Computed values

r2SCAN run on P at the Σ5 (210)[001] symmetric tilt grain boundary in bcc Mo, substituting on the most compressed Mo site, one solute atom per 0.89 nm² (remark: this method missed its lab check) finished: segregation energy from a substitutional site in bulk Mo (negative if bound) = -0.85 eV
r2SCAN run on sinoite (Si2ON2), F_N finished: Bader charge of the F atom (defect charge +2) = -0.92 e, Bader charge of the F atom (defect charge 0) = -0.91 e, Bader charge of the F atom (defect charge -1) = -0.90 e, Bader charge of the F atom (defect charge -2) = -0.88 e
r²SCAN+rVV10 with HSE06 band edges run on rhombohedral GeTe, Fe_Ge (remark: this method missed its lab check on levels) finished: zero phonon line (hole capture at charge -1) = 0.49 eV, relaxation energy (hole capture at charge -1) = 0.05 eV, emission width at 300 K (hole capture at charge -1) = 0.12 eV
transition-state theory on optB88-vdW//r²SCAN+rVV10 run on non-crystalline SiO2 with 4.1 surface OH groups per square nanometer, HfCl4 adsorbed on a full inhibitor layer of acetic acid (bound by AcOH + OH* → C2H3O2* + H2O; 3.4 per nm²), lateral cell area 1.45 nm², under 10 Pa of gas (remark: not checked against measurements; one patch of a glass that a learned potential made; the slab has a lower form; with estimated vibrations) finished: log10 of the equilibrium fractional coverage by the intact molecule, ignoring reactions (250 °C) = -0.7
LAK on r²SCAN geometries run on amorphous In-Ga-Zn oxide (In:Ga:Zn = 3:2:1), O atom (bonded to 4 In; 3.69 Å from the defect) at an O vacancy (charge 0; the missing O was bonded to 2 In and 2 Ga; nearest metals In at 2.1 Å, In at 2.1 Å, Ga at 2.1 Å, Ga at 2.4 Å and In at 3.5 Å) (remark: such values missed their lab check; a learned potential made the glass) finished: quadrupole coupling C_Q of ¹⁷O = 2.59 MHz
LAK + Boltzmann transport with a constant mean free path run on B2 IrAl (Pm-3m), r²SCAN geometry (remark: the same calculation in r2SCAN missed its lab check; the mean Hall coefficient's sign depends on the scattering that is assumed) finished: ordinary weak-field Hall coefficient at 295 K (negative if electron-like) = -4.67 ×10⁻¹⁰ m³/C
DD-r²SCAN run on zinc-blende SiGe (F-43m), C_i, chemically ordered alloy, total spin moment of 1 μ_B in the +1 charge state and 0 μ_B in the 0 charge state (remark: such values missed their lab check) finished: emission width at 0 K (electron capture at charge +1) = 0.13 eV, emission width at 0 K (hole capture at charge 0) = 0.12 eV
LAK on r²SCAN geometries run on amorphous indium gallium zinc oxide with an atomic ratio of In:Ga:Zn = 3:1:2, O atom (bonded to 2 In and 1 Ga; 2.40 Å from the defect) at interstitial H (charge +1; as a hydroxyl; nearest metals Zn at 2.5 Å, In at 2.7 Å, Ga at 2.8 Å, Ga at 3.0 Å and In at 3.1 Å) (remark: such values missed their lab check; a learned potential made the glass; the structure isn't a minimum in HSE06) finished: quadrupole coupling C_Q of ¹⁷O = 3.36 MHz